Computed values

aqueous cleavage of the Si-O bond of SiF-O at a bridgehead of the cage Si(OSiH2O)3SiH (a cluster model of SiO2) by F⁻, 3 further explicit waters, etchant at 1 mol/L, an alternative to the lowest path found, associative path by r²SCAN-D4/SMD//B3LYP-D4 (remark: this method missed its lab check) → maximum Gibbs energy rise from the reactants or any minimum to a later transition state at 25 °C 39.6 kJ mol⁻¹